GGA-PBEsol run on Co2Fe2Ni3Pt (space group I4mm, #107) (remark: without LO-TO splitting) finished: maximum zone-center phonon frequency (no LO-TO splitting) = 276 cm-1
GGA-PBEsol run on Ba4ZrSn2RuO12 (space group R-3m) finished: computed energy gap = 0.33 eV
mBEEF run on CTaTe2V (space group P3m1, #156) (remark: doubtful: it includes the strain energy of another functional's geometry) finished: E_form = -0.43 eV atom⁻¹
LDA run on NaCl-type HgS (remark: doubtful) finished: Voigt–Reuss–Hill shear modulus = 24.33 GPa, VRH Young's modulus = 67.05 GPa, polycrystalline Poisson's ratio ν (Hill average) = 0.378, speed of sound (longitudinal, polycrystalline) = 3.558 km s⁻¹, polycrystalline shear wave velocity = 1.576 km s⁻¹, Debye temperature (elastic) = 196.0 K; vs observed: HgS (cinnabar, P3121): longitudinal speed of sound = 2.4 km/s, transverse speed of sound = 1.27 km/s; HgS (phase not stated): Debye temperature = 152 K (calorimetric, extrapolated to 0 K)
DD-PBE0 run on Cl2H5N (space group Imm2, #44) finished: computed energy gap = 8.82 eV
GLLB-SC run on Mg4O8SiSn (space group P3m1, #156) finished: average electron effective mass = 0.54 m0
GGA-PBEsol run on CuLaO3 (space group R-3c, #167), +0.5% biaxial strain in the (0001) plane (remark: doubtful) finished: mean in-plane stress (negative in compression) = 1.286 GPa
rVV10 run on BiCdI (space group P21/m, #11) finished: E_form = -0.43 eV atom⁻¹
evGW0@PBEsol run on K4NiPdSe4 (space group C2/m) finished: computed energy gap = 1.43 eV
MS-PBEl run on Fe3InMg2 (space group R-3m, #166) finished: E_form = 0.11 eV atom⁻¹
GGA-PBEsol run on AgCo4Ti5 (space group P4/mmm, #123) finished: E_form = -0.32 eV atom⁻¹
MGGAC run on Fe4MnNiPd2 (space group P4/mmm, #123) finished: total magnetic moment per atom = 2.16 Bohr magnetons per atom
MS0 run on CdZn7O8 (space group P3m1) finished: harmonic mean of the directional hole effective masses = 0.451 m0
r²SCAN run on AgSe3Sn2 (space group C2/c, #15) finished: volume per atom = 24.5 Å³ per atom
vdW-DF2 run on COSe (space group R3m, #160), on the lattice of COS finished: single-crystal elastic constant C33 = 73.66 GPa, single-crystal elastic constant C44 = 3.79 GPa, polycrystalline Poisson's ratio ν (Hill average) = 0.310
HSE run on Ge2Te3 (space group P-31m, #162), +0.5% uniaxial strain along [0001] finished: N(E) within ~0.2 eV of EF = 0.305 states/eV per atom
RPA@r2SCAN run on InLaZn (space group P63mc, #186) (remark: doubtful: it includes the strain energy of another functional's geometry) finished: E_form = -0.53 eV atom⁻¹
HSE run on CoCuSe2 (space group P-4m2, #115) (remark: not the ground state; doubtful: it includes the strain energy of another functional's geometry) finished: E_form = -0.27 eV atom⁻¹
GGA-PBEsol run on U (space group Cmcm, #63) finished: polycrystalline shear wave velocity = 2.476 km s⁻¹, Debye temperature (elastic) = 304.7 K; vs observed: transverse speed of sound = 1940 m/s (α), Debye temperature = 160 K (295 K)
r²SCAN run on Cd3Hg2S3Se2 (space group R3m, #160) finished: volume per atom = 27.1 Å³ per atom
GGA-PBEsol run on MgZnTe2O8 (space group P2) (remark: without LO-TO splitting) finished: maximum zone-center phonon frequency (no LO-TO splitting) = 780 cm-1
HSE12 run on FeIn2Rh4Zn (space group P4/mmm, #123) finished: N(E) within ~0.2 eV of EF = 0.142 states/eV per atom, spin polarization near the Fermi level = -25.35 %, largest local spin magnetic moment μ_spin = 3.812 μ_B
r2SCAN-L run on Al4MgPd5 (space group P4/mmm, #123) finished: N(E) within ~0.2 eV of EF = 0.340 states/eV per atom
GFN1-xTB (tight binding) run on Bi2Se2Te (space group Pm, #6) finished: Voigt–Reuss–Hill shear modulus = 17.16 GPa, VRH Young's modulus = 45.87 GPa, polycrystalline Poisson's ratio ν (Hill average) = 0.337
LDA run on MgO (space group Fm-3m) finished: computed energy gap = 4.61 eV; vs observed: band gap = 7.8 eV (direct)
r²SCAN run on AuLaSiZn2 (space group Imm2, #44) finished: volume per atom = 19.3 Å³ per atom
HSE run on InPt2Y2 (space group P4/mbm, #127), +3% biaxial strain in the (001) plane, other dimensions held finished: elastic strain energy = 27.39 meV/atom, mean in-plane stress (negative in compression) = 6.190 GPa
HSE run on InOSe2Y (space group P4/nmm, #129) finished: computed energy gap = 1.67 eV
SevenNet-l3i5+D3(BJ) (machine-learned potential) run on Cl5K2MoO (space group I4mm, #107), -1% uniaxial strain along [100] finished: elastic strain energy = 0.173 meV/atom, uniaxial stress (tension positive) = -0.219 GPa
HISS run on Sr2InBi5 (space group Cmmm), +6.75% shear strain between [100] and [010] (remark: doubtful: it relaxed to a cell whose proportions differ from the given one's by over 8%) finished: computed energy gap = 0.00 eV
GGA-PBEsol run on Nb2V2Si4As3P (space group I4mm) finished: volume per atom = 14.7 Å³ per atom
TPSSh run on Sr5TaSb3O15 (space group P3m1) finished: computed direct band gap = 2.375 eV